Simulation summary

- Sc4ZrO in C2/c: DFT (r2SCAN) volume scaling exponent of the magnetic moment 0.72, inverse volume compressibility 83.8 GPa
- Sc6PdBi2 in P-62m, no. 189: DFT (r2SCAN) heat of formation -0.64 eV atom⁻¹